Calculated properties

GFN1-xTB (tight binding) gives GeSi<sub>5</sub> [Pmma, #51] (at 1.5 GPa) a lowest q = 0 optical phonon frequency ν<sub>opt</sub> (minus sign if imaginary) of 70.12 cm^-1.
RPBE predicts that rock salt HfN (-2% uniaxial strain along [001]) has a lowest q = 0 optical phonon frequency ν<sub>opt</sub> (minus sign if imaginary) of 468.5 cm^-1.
PET-OMat-S (machine-learned potential) predicts that Co<sub>2</sub>MoVSb<sub>4</sub> [P-6m2, #187] has a lowest q = 0 optical phonon frequency ν<sub>opt</sub> (minus sign if imaginary) of 78.14 cm^-1.
PBE gives Zn<sub>2</sub>SSe [P3m1, #156] (+2% uniaxial strain along [11-20]) a lowest q = 0 optical phonon frequency ν<sub>opt</sub> (minus sign if imaginary) of 62.04 cm^-1.
PET-MAD-S 1.6 (machine-learned potential) gives Li<sub>6</sub>MoO<sub>6</sub> [R-3, #148] a lowest q = 0 optical phonon frequency ν<sub>opt</sub> (minus sign if imaginary) of 161.1 cm^-1.
SevenNet-0 (machine-learned potential) gives Pb2ZrHfO6 [P4/mmm] a lowest q = 0 optical phonon frequency ν<sub>opt</sub> (minus sign if imaginary) of -168.0 cm^-1.
MACE-MPA-0 (machine-learned potential) predicts that AuCu3-type MgPd<sub>3</sub> has a lowest q = 0 optical phonon frequency ν<sub>opt</sub> (minus sign if imaginary) of 113.8 cm^-1.
PET-OMat-S (machine-learned potential) gives BaPd<sub>2</sub>Bi<sub>2</sub> [P4/mmm, #123] a lowest q = 0 optical phonon frequency ν<sub>opt</sub> (minus sign if imaginary) of 11.87 cm^-1.
r2SCAN predicts that Al3AsSb2 [Imm2] has a lowest q = 0 optical phonon frequency ν<sub>opt</sub> (minus sign if imaginary) of 72.05 cm^-1.
PBEsol gives alpha-GeTe a lowest q = 0 optical phonon frequency ν<sub>opt</sub> (minus sign if imaginary) of 78.20 cm^-1.
PET-OMat-S (machine-learned potential) gives Co2Ni2Cu [R3m] a lowest q = 0 optical phonon frequency ν<sub>opt</sub> (minus sign if imaginary) of 81.65 cm^-1.
rVV10 gives GeSb<sub>2</sub>Te<sub>4</sub> [R3m, #160] a lowest q = 0 optical phonon frequency ν<sub>opt</sub> (minus sign if imaginary) of 33.71 cm^-1.
PET-OMat-S (machine-learned potential) predicts that MgCdW<sub>2</sub>O<sub>8</sub> [P2, #3] has a lowest q = 0 optical phonon frequency ν<sub>opt</sub> (minus sign if imaginary) of 93.18 cm^-1.
PBEsol predicts that BaPbHf2O6 [Cm] (remark: doubtful: it relaxed to a cell whose proportions differ from the given one's by over 8%) has a lowest q = 0 optical phonon frequency ν<sub>opt</sub> (minus sign if imaginary) of -30.38 cm^-1.
SevenNet-0+D3(BJ) (machine-learned potential) predicts that AsSbSe<sub>2</sub>Te [R3m, #160] has a lowest q = 0 optical phonon frequency ν<sub>opt</sub> (minus sign if imaginary) of 39.39 cm^-1.
PBEsol predicts that Cd2SSe [R-3m] has a lowest q = 0 optical phonon frequency ν<sub>opt</sub> (minus sign if imaginary) of -53.56 cm^-1.